With r²SCAN, we obtain for Fr2TaOCl5 in I4mm a CBM effective mass of 1.81 m_0.